* amorphous SiO₂ with 4.1 OH/nm², tris(tert-butoxy)(hydroxy)silane adsorbed, 1.45 nm² cell: transition-state theory on HSE06-D3(BJ)//r2SCAN+rVV10 (remark: not checked against measurements; one patch of a glass that a learned potential made; the slab has a lower form) Arrhenius activation energy for molecular desorption (250 °C) 1.54 eV, base-10 logarithm of the rate constant for desorption of the intact molecule in s⁻¹ at 150 °C 1.4, base-10 logarithm of the rate constant for desorption of the intact molecule in s⁻¹ at 250 °C 4.9, base-10 logarithm of the rate constant for desorption of the intact molecule in s⁻¹ at 350 °C 7.3, base-10 logarithm of the rate constant for desorption of the intact molecule in s⁻¹ at 450 °C 9.0